Calculated properties

We ran r²SCAN on InAlO3 (C2/m) and found that its computed energy band gap is 3.0 eV.
Experiment gives bulk TlInTe2 (I4/mcm) a band gap of 0.86 eV (indirect). We ran DFT-LDA on the TlSe-type thallium indium telluride(101) surface (thickness t = 8.1 Å) and found that its computed energy band gap is 0.7 eV.